{"formula": "Zr3Al", "sg": "Pm-3m", "case": "r2SCAN structure", "xc": "r2SCAN with spin–orbit coupling + Boltzmann transport with a constant mean free path", "remark": "the same calculation in r2SCAN missed its lab check; the mean Hall coefficient's sign depends on the scattering that is assumed", "ordinary low-field Hall coefficient RH at 295 K (negative for electrons) [×10⁻¹⁰ m³/C]": 3.48}
{"formula": "monoclinic Ca₂Pt₂Ge", "sg": "C2/c, No. 15", "case": "r2SCAN structure, axes b < c < a", "xc": "r2SCAN + Boltzmann transport with a constant mean free path", "remark": "this method missed its lab check; the mean Hall coefficient's sign depends on the scattering that is assumed; the bands' parts of the mean Hall coefficient nearly cancel, so unequal scattering could change even its sign; so anisotropic that a polycrystal's value can lie far from the mean", "directionally averaged low-field Hall coefficient R0 at T = 295 K [×10⁻¹⁰ m³/C]": -0.100}
{"formula": "B2 ScCd", "case": "r2SCAN structure", "xc": "LAK + Boltzmann transport with a constant relaxation time", "remark": "the same calculation in r2SCAN missed its lab check on Hall coefficients for a constant mean free path", "ordinary low-field Hall coefficient RH at 295 K (negative for electrons) [×10⁻¹⁰ m³/C]": 1.52}
{"formula": "monoclinic NbPt₃", "sg": "P2₁/m, No. 11", "case": "r2SCAN structure, axes a < b < c", "xc": "LAK + Boltzmann transport with a constant relaxation time", "remark": "the same calculation in r2SCAN missed its lab check on Hall coefficients for a constant mean free path; the mean Hall coefficient's sign depends on the scattering that is assumed; so anisotropic that a polycrystal's value can lie far from the mean", "directionally averaged low-field Hall coefficient R0 at T = 295 K [×10⁻¹⁰ m³/C]": 1.99}
{"formula": "orthorhombic LiSrGe₂", "sg": "Pnma, No. 62", "case": "r2SCAN structure, axes b < a < c", "xc": "r2SCAN with spin–orbit coupling + Boltzmann transport with a constant relaxation time", "remark": "the same calculation in r2SCAN missed its lab check on Hall coefficients for a constant mean free path; a component's sign depends on the scattering that is assumed; so anisotropic that a polycrystal's value can lie far from the mean", "ordinary low-field Hall coefficient RH for B ∥ a at 295 K (negative for electrons) [×10⁻¹⁰ m³/C]": -1.19, "low-field ordinary Hall constant at 295 K for a field applied along the b direction (positive if hole-like) [×10⁻¹⁰ m³/C]": -6.07, "normal Hall coefficient at 295 K in a weak magnetic field parallel to c (negative for n-type conduction) [×10⁻¹⁰ m³/C]": 2.28, "directionally averaged low-field Hall coefficient R0 at T = 295 K [×10⁻¹⁰ m³/C]": -1.66}
{"formula": "tetragonal SrRh₂P₂", "sg": "I4/mmm, No. 139", "case": "r2SCAN structure", "xc": "r2SCAN + Boltzmann transport with a constant relaxation time", "remark": "this method missed its lab check on Hall coefficients for a constant mean free path; the mean Hall coefficient's sign depends on the scattering that is assumed", "ordinary low-field Hall coefficient RH for B ∥ a at 295 K (negative for electrons) [×10⁻¹⁰ m³/C]": 0.427, "normal Hall coefficient at 295 K in a weak magnetic field parallel to c (negative for n-type conduction) [×10⁻¹⁰ m³/C]": 0.451, "directionally averaged low-field Hall coefficient R0 at T = 295 K [×10⁻¹⁰ m³/C]": 0.435}
{"formula": "Cr3Si-type Nb₃Os", "case": "r2SCAN structure", "xc": "HSE06 + Boltzmann transport with a constant mean free path", "remark": "the same calculation in r2SCAN missed its lab check", "ordinary low-field Hall coefficient RH at 295 K (negative for electrons) [×10⁻¹⁰ m³/C]": 0.177}
{"formula": "HfRhGe", "sg": "Pnma", "case": "r2SCAN structure, axes b < a < c", "xc": "HSE06 + Boltzmann transport with a constant mean free path", "remark": "the same calculation in r2SCAN missed its lab check", "ordinary low-field Hall coefficient RH for B ∥ a at 295 K (negative for electrons) [×10⁻¹⁰ m³/C]": -1.62, "low-field ordinary Hall constant at 295 K for a field applied along the b direction (positive if hole-like) [×10⁻¹⁰ m³/C]": 2.31, "normal Hall coefficient at 295 K in a weak magnetic field parallel to c (negative for n-type conduction) [×10⁻¹⁰ m³/C]": 1.17, "directionally averaged low-field Hall coefficient R0 at T = 295 K [×10⁻¹⁰ m³/C]": 0.618}
{"formula": "orthorhombic Pd₅In₃", "sg": "Pbam, No. 55", "case": "r2SCAN structure, axes c < a < b", "xc": "PBEsol + Boltzmann transport with a constant mean free path", "remark": "the same calculation in r2SCAN missed its lab check; the mean Hall coefficient's sign depends on the scattering that is assumed", "ordinary low-field Hall coefficient RH for B ∥ a at 295 K (negative for electrons) [×10⁻¹⁰ m³/C]": -2.99, "low-field ordinary Hall constant at 295 K for a field applied along the b direction (positive if hole-like) [×10⁻¹⁰ m³/C]": -3.67, "normal Hall coefficient at 295 K in a weak magnetic field parallel to c (negative for n-type conduction) [×10⁻¹⁰ m³/C]": -1.01, "directionally averaged low-field Hall coefficient R0 at T = 295 K [×10⁻¹⁰ m³/C]": -2.56}
{"formula": "m-tantalum trisulfide", "case": "r2SCAN structure, axes b < a < c", "xc": "PBEsol + Boltzmann transport with a constant relaxation time", "remark": "the same calculation in r2SCAN missed its lab check on Hall coefficients for a constant mean free path; without dispersion, so weakly bound layers or chains may lie too far apart; a component's sign depends on the scattering that is assumed; so anisotropic that a polycrystal's value can lie far from the mean; numerically unsure, as it hardly conducts in one direction", "directionally averaged low-field Hall coefficient R0 at T = 295 K [×10⁻¹⁰ m³/C]": -23.4}
{"formula": "hexagonal LiZnGe", "sg": "P6̄m2, No. 187", "case": "r2SCAN structure", "xc": "PBEsol + Boltzmann transport with a constant relaxation time", "remark": "the same calculation in r2SCAN missed its lab check on Hall coefficients for a constant mean free path; so anisotropic that a polycrystal's value can lie far from the mean", "ordinary low-field Hall coefficient RH for B ∥ a at 295 K (negative for electrons) [×10⁻¹⁰ m³/C]": 5.58, "normal Hall coefficient at 295 K in a weak magnetic field parallel to c (negative for n-type conduction) [×10⁻¹⁰ m³/C]": 4.24, "directionally averaged low-field Hall coefficient R0 at T = 295 K [×10⁻¹⁰ m³/C]": 5.13}
{"formula": "hexagonal ScRh₆P₄", "sg": "P6̄, No. 174", "case": "r2SCAN structure", "xc": "HSE06 + Boltzmann transport with a constant relaxation time", "remark": "the same calculation in r2SCAN missed its lab check on Hall coefficients for a constant mean free path; so anisotropic that a polycrystal's value can lie far from the mean", "ordinary low-field Hall coefficient RH for B ∥ a at 295 K (negative for electrons) [×10⁻¹⁰ m³/C]": -2.56, "normal Hall coefficient at 295 K in a weak magnetic field parallel to c (negative for n-type conduction) [×10⁻¹⁰ m³/C]": -8.44, "directionally averaged low-field Hall coefficient R0 at T = 295 K [×10⁻¹⁰ m³/C]": -4.52}
{"formula": "tetragonal ZrCo₂Si₂", "sg": "I4/mmm, No. 139", "case": "r2SCAN structure", "xc": "PBEsol + Boltzmann transport with a constant relaxation time", "remark": "the same calculation in r2SCAN missed its lab check on Hall coefficients for a constant mean free path", "ordinary low-field Hall coefficient RH for B ∥ a at 295 K (negative for electrons) [×10⁻¹⁰ m³/C]": 1.53, "normal Hall coefficient at 295 K in a weak magnetic field parallel to c (negative for n-type conduction) [×10⁻¹⁰ m³/C]": 1.76, "directionally averaged low-field Hall coefficient R0 at T = 295 K [×10⁻¹⁰ m³/C]": 1.60}
{"formula": "cubic Ru₃Sn₇", "sg": "Im3̄m, No. 229", "case": "r2SCAN structure", "xc": "PBEsol + Boltzmann transport with a constant mean free path", "remark": "the same calculation in r2SCAN missed its lab check", "ordinary low-field Hall coefficient RH at 295 K (negative for electrons) [×10⁻¹⁰ m³/C]": 11.7}
{"formula": "orthorhombic Y₅Ge₄", "sg": "Cmce, No. 64", "case": "r2SCAN structure, axes b < c < a", "xc": "LAK + Boltzmann transport with a constant mean free path", "remark": "the same calculation in r2SCAN missed its lab check; so anisotropic that a polycrystal's value can lie far from the mean", "ordinary low-field Hall coefficient RH for B ∥ a at 295 K (negative for electrons) [×10⁻¹⁰ m³/C]": 12.9, "low-field ordinary Hall constant at 295 K for a field applied along the b direction (positive if hole-like) [×10⁻¹⁰ m³/C]": 5.72, "normal Hall coefficient at 295 K in a weak magnetic field parallel to c (negative for n-type conduction) [×10⁻¹⁰ m³/C]": 2.43, "directionally averaged low-field Hall coefficient R0 at T = 295 K [×10⁻¹⁰ m³/C]": 7.02}
{"formula": "ThSi2-type YSi2", "sg": "I41/amd", "case": "r2SCAN structure", "xc": "LAK + Boltzmann transport with a constant mean free path", "remark": "the same calculation in r2SCAN missed its lab check", "ordinary low-field Hall coefficient RH for B ∥ a at 295 K (negative for electrons) [×10⁻¹⁰ m³/C]": 0.400, "normal Hall coefficient at 295 K in a weak magnetic field parallel to c (negative for n-type conduction) [×10⁻¹⁰ m³/C]": -4.10, "directionally averaged low-field Hall coefficient R0 at T = 295 K [×10⁻¹⁰ m³/C]": -1.10}
{"formula": "filled skutterudite LaOs₄P₁₂", "case": "r2SCAN structure", "xc": "LAK + Boltzmann transport with a constant mean free path", "remark": "the same calculation in r2SCAN missed its lab check", "ordinary low-field Hall coefficient RH at 295 K (negative for electrons) [×10⁻¹⁰ m³/C]": 9.46}
{"formula": "NiAs-type lanthanum monoiodide", "case": "r2SCAN structure", "xc": "r2SCAN with spin–orbit coupling + Boltzmann transport with a constant relaxation time", "remark": "the same calculation in r2SCAN missed its lab check on Hall coefficients for a constant mean free path; the structure isn't fully relaxed; without dispersion, so weakly bound layers or chains may lie too far apart; so anisotropic that a polycrystal's value can lie far from the mean", "ordinary low-field Hall coefficient RH for B ∥ a at 295 K (negative for electrons) [×10⁻¹⁰ m³/C]": -18.0, "normal Hall coefficient at 295 K in a weak magnetic field parallel to c (negative for n-type conduction) [×10⁻¹⁰ m³/C]": -18.0, "directionally averaged low-field Hall coefficient R0 at T = 295 K [×10⁻¹⁰ m³/C]": -18.0}
{"formula": "hexagonal InTaS₂", "sg": "P6̄m2, No. 187", "case": "r2SCAN structure", "xc": "r2SCAN + Boltzmann transport with a constant relaxation time", "remark": "this method missed its lab check on Hall coefficients for a constant mean free path; a component's sign depends on the scattering that is assumed; so anisotropic that a polycrystal's value can lie far from the mean", "ordinary low-field Hall coefficient RH for B ∥ a at 295 K (negative for electrons) [×10⁻¹⁰ m³/C]": 3.57, "normal Hall coefficient at 295 K in a weak magnetic field parallel to c (negative for n-type conduction) [×10⁻¹⁰ m³/C]": 0.852, "directionally averaged low-field Hall coefficient R0 at T = 295 K [×10⁻¹⁰ m³/C]": 2.67}
{"formula": "trigonal LaAlSi₂", "sg": "P3̄m1, No. 164", "case": "r2SCAN structure", "xc": "r2SCAN with spin–orbit coupling + Boltzmann transport with a constant relaxation time", "remark": "the same calculation in r2SCAN missed its lab check on Hall coefficients for a constant mean free path; so anisotropic that a polycrystal's value can lie far from the mean", "ordinary low-field Hall coefficient RH for B ∥ a at 295 K (negative for electrons) [×10⁻¹⁰ m³/C]": -1.20, "normal Hall coefficient at 295 K in a weak magnetic field parallel to c (negative for n-type conduction) [×10⁻¹⁰ m³/C]": -5.86, "directionally averaged low-field Hall coefficient R0 at T = 295 K [×10⁻¹⁰ m³/C]": -2.75}
{"formula": "tetragonal SrMgIn₃", "sg": "I4̄m2, No. 119", "case": "r2SCAN structure", "xc": "HSE06 + Boltzmann transport with a constant mean free path", "remark": "the same calculation in r2SCAN missed its lab check; so anisotropic that a polycrystal's value can lie far from the mean", "ordinary low-field Hall coefficient RH for B ∥ a at 295 K (negative for electrons) [×10⁻¹⁰ m³/C]": -0.836, "normal Hall coefficient at 295 K in a weak magnetic field parallel to c (negative for n-type conduction) [×10⁻¹⁰ m³/C]": -0.629, "directionally averaged low-field Hall coefficient R0 at T = 295 K [×10⁻¹⁰ m³/C]": -0.767}
{"formula": "hexagonal SrHg₂", "sg": "P6/mmm, No. 191", "case": "r2SCAN structure", "xc": "r2SCAN with spin–orbit coupling + Boltzmann transport with a constant relaxation time", "remark": "the same calculation in r2SCAN missed its lab check on Hall coefficients for a constant mean free path; the lattice has imaginary phonons at 295 K in one or more functionals; a component's sign depends on the scattering that is assumed", "ordinary low-field Hall coefficient RH for B ∥ a at 295 K (negative for electrons) [×10⁻¹⁰ m³/C]": 1.64, "normal Hall coefficient at 295 K in a weak magnetic field parallel to c (negative for n-type conduction) [×10⁻¹⁰ m³/C]": 15.8, "directionally averaged low-field Hall coefficient R0 at T = 295 K [×10⁻¹⁰ m³/C]": 6.38}
{"formula": "hexagonal HfNiAl", "sg": "P6̄2m, No. 189", "case": "r2SCAN structure", "xc": "r2SCAN + Boltzmann transport with a constant relaxation time", "remark": "this method missed its lab check on Hall coefficients for a constant mean free path; so anisotropic that a polycrystal's value can lie far from the mean", "ordinary low-field Hall coefficient RH for B ∥ a at 295 K (negative for electrons) [×10⁻¹⁰ m³/C]": 0.534, "normal Hall coefficient at 295 K in a weak magnetic field parallel to c (negative for n-type conduction) [×10⁻¹⁰ m³/C]": 69.7, "directionally averaged low-field Hall coefficient R0 at T = 295 K [×10⁻¹⁰ m³/C]": 23.6}
{"formula": "fcc lanthanum", "case": "r2SCAN structure", "xc": "HSE06 + Boltzmann transport with a constant relaxation time", "remark": "the same calculation in r2SCAN missed its lab check on Hall coefficients for a constant mean free path; the structure isn't fully relaxed; the lattice has imaginary phonons at 295 K in one or more functionals", "ordinary low-field Hall coefficient RH at 295 K (negative for electrons) [×10⁻¹⁰ m³/C]": 0.182}